Computed values

PBEsol run on AlInCO (P63mc) finished: elastic constant C33 = 354.5 GPa, elastic constant C44 = 66.12 GPa, ν_H = 0.272, longitudinal sound velocity v_l (polycrystalline) = 7.033 km/s, transverse elastic wave velocity in the polycrystal = 3.937 km/s, elastic Debye temperature θ_D = 565.2 K
PBEsol run on ordered CuGa0.5Al0.5O2 (P2/m), lattice parameters set to Cu2InAlO4 values finished: wavenumber of the lowest-lying optical phonon at the Brillouin zone centre (negative if imaginary) = 59.56 cm-1